Computed values

optB86b-vdW predicts that Mo₆Ge₂P (P6̄2m) (in the V₆Ge₂P lattice) has a density of states within about 0.2 eV of the Fermi level of 0.639 states/eV per atom.

HSE06 predicts that Si₂CGe (P6₃mc) has a density of states within about 0.2 eV of the Fermi level of 0.114 states/eV per atom.

HSE12s predicts that Mg₄Al (Immm) has a density of states within about 0.2 eV of the Fermi level of 0.344 states/eV per atom.

MS1 predicts that SrMg4Ge3 (P4/mmm) has a density of states within about 0.2 eV of the Fermi level of 0.128 states/eV per atom.

r2SCAN+D3(BJ) predicts that trigonal BaSi2 (P-3m1) (at 0.5 GPa) has a density of states within about 0.2 eV of the Fermi level of 0.306 states/eV per atom and a mean Fermi velocity of 5.817 10⁵ m/s.

PBEsol gives CaLuS₂ (R3̄m) a density of states within about 0.2 eV of the Fermi level of 0.306 states/eV per atom, a mean Fermi velocity of 7.186 10⁵ m/s, a shear modulus (Hill average) of 55.44 GPa, a Young's modulus (Hill average) of 136.2 GPa, an elastic constant C11 of 154.5 GPa and an elastic constant C12 of 38.90 GPa.

LDA predicts that Sc₃CoAl₃Ge₂ (P6̄2m) (biaxially strained by +1.5% in the (101̄0) plane, cell otherwise fixed) has a density of states within about 0.2 eV of the Fermi level of 0.329 states/eV per atom, an energy relative to the unstrained cell of 6.254 meV/atom and a mean in-plane stress, positive in tension of 4.007 GPa.

r2SCAN gives Ni₅Al (Cmmm) (under uniaxial strain of -4.5% in the [001] direction) a density of states within about 0.2 eV of the Fermi level of 0.777 states/eV per atom, a spin polarisation near the Fermi level of -51.90 %, a largest spin moment on one atom of 0.513 μB, an energy relative to the unstrained cell of 9.758 meV/atom and a uniaxial stress, positive in tension of -5.909 GPa.